Calculated properties

compound	symmetry	system	theory	result
Mo2V2S3Te5	P3m1	-	rVV10	volume 23.1 Å³/atom
Sn4Hg2S3Te3	Pm	-	r²SCAN+rVV10	calculated band gap E_g 0.59 eV
Cu4Lu4Se7S	Imm2	-	r²SCAN	volume 25.4 Å³/atom
cubic perovskite BaNbO3	Pm-3m	at 12 GPa	HSE06	calculated band gap E_g 0.00 eV
Ti2WCr2Mo	C2/m	-	OFR2	density of states within about 0.2 eV of the Fermi energy 0.543 states/eV per atom
SnBr2	P-3m1	-	rev-vdW-DF2	K_0 16 GPa
Nb2MoO8	Cmm2	+3% biaxial strain in the (001) plane	PET-OMAD-S (machine-learned potential)	E_strain 32.74 meV/atom; mean in-plane stress σ_∥ (positive = tensile) 12.23 GPa
PbCaZnS3	Cmcm	-	PBEsol	hole effective mass m_h* harmonically averaged over directions 0.602 mₑ
IBr3	P-1	at p = 3 GPa	r²SCAN+rVV10	calculated direct band gap 1.165 eV
Y8GaSb3Te4	R-3m	-	MACE-MPA-0 (machine-learned potential)	K_0 55 GPa
TaMoAsP	Imm2	-	LDA	density of states within about 0.2 eV of the Fermi energy 0.404 states/eV per atom; mean Fermi velocity ⟨v_F⟩ 4.554 10⁵ m/s
PdIr2Si2	P-3m1	-	PET-OMat-S (machine-learned potential)	lowest zone-center optical phonon frequency (negative if imaginary) 112.3 cm-1
SbGaO2Se	P4mm	-	PBEsol	K_0 105 GPa
BaIrAlO6	P312	-	r²SCAN	a 5.101 Å; cell length c 5.697 Å; volumetric mass density 5.854 g/cm³; average nearest-neighbor distance ⟨d_NN⟩ 1.982 Å
Sc2CuInO5	P3m1	-	MS1	volume 12.9 Å³/atom
YTiPt6	P4/mmm	+2.25% shear strain between [110] and [001]	HSE03	calculated band gap E_g 0.00 eV